Calculated properties

Compound; Space group; Case; Functional; Result
orthorhombic V₅CN₄; No. 38; -; PBE; "calculated density 6.15 g/cm3; cohesion energy 6.54 eV/atom; electronic DOS g(EF) 0.58 per eV per atom"
TbAuGa; P63/mmc; -; r²SCAN; average volume per atom 20.9 Å³ per atom
orthorhombic PtNiSi; No. 62; -; r²SCAN; average volume per atom 12.6 Å³ per atom
tetragonal HfRu₂Si; No. 139; non-spin-polarized; PBE; E_form -0.73 eV/atom